When Hf2WSiO8 in P3m1, trigonal (at 8 gigapascals) is calculated with PBEsol, the average volume per atom is 23.5 Å³/atom. We ran EAM (force field) on ZrCu in Cm, monoclinic ([100] axis strained uniaxially by +1.6%) (remark: doubtful: it relaxed to a cell whose proportions differ from the given one's by over 8%) and found that its average volume per atom is 18.3 Å³/atom. When Ta2TiSi6 in C222, orthorhombic is calculated with PBE, the average volume per atom is 14.4 Å³/atom. When MnCdO3 in I4/mcm, tetragonal is calculated with PBE, the average volume per atom is 10.6 Å³/atom.